Zr2CuAsP (P3m1)
functional: DFT-r2SCAN
DOS near E<sub>F</sub> (about ±0.2 eV): 0.445 states/eV per atom

LaErLi<sub>2</sub>Si<sub>2</sub> (P-3m1, #164)
functional: DFT-PBEsol
DOS near E<sub>F</sub> (about ±0.2 eV): 1.445 states/eV per atom
spin polarization near the Fermi level: -80.87 %
largest on-site spin moment: 2.631 Bohr magnetons

Pd<sub>6</sub>Cu<sub>2</sub>B (Fm-3m, #225), biaxial ε<sub>∥</sub> = +1%, (001) plane
functional: DFT-PBEsol
DOS near E<sub>F</sub> (about ±0.2 eV): 0.643 states/eV per atom
mean in-plane stress (negative in compression): 1.401 GPa

FeAg<sub>8</sub> (I4/mmm, #139)
functional: DFT-r2SCAN
DOS near E<sub>F</sub> (about ±0.2 eV): 0.403 states/eV per atom
spin polarization near the Fermi level: -40.48 %
largest on-site spin moment: 3.098 Bohr magnetons

CoCu (P4/nmm, #129), P = 10 GPa
functional: SCAN+rVV10
DOS near E<sub>F</sub> (about ±0.2 eV): 0.549 states/eV per atom
average Fermi velocity: 4.679 10⁵ m/s
spin polarization near the Fermi level: -49.33 %
largest on-site spin moment: 1.781 Bohr magnetons

TiAuAl (P6<sub>3</sub>/mmc, #194)
functional: DFT-r2SCAN
DOS near E<sub>F</sub> (about ±0.2 eV): 0.863 states/eV per atom

ZrTl<sub>2</sub>Ga (I4/mmm, #139)
functional: DFT-HSE06
DOS near E<sub>F</sub> (about ±0.2 eV): 0.266 states/eV per atom
average Fermi velocity: 8.527 10⁵ m/s

Ag<sub>3</sub>In (I4/mmm, #139), -1.6% [001] uniaxial strain
functional: DFT-PBEsol
DOS near E<sub>F</sub> (about ±0.2 eV): 0.278 states/eV per atom
average Fermi velocity: 13.23 10⁵ m/s
ΔE vs. the undeformed cell: 0.424 meV/atom
uniaxial stress (+ tensile, − compressive): -0.629 GPa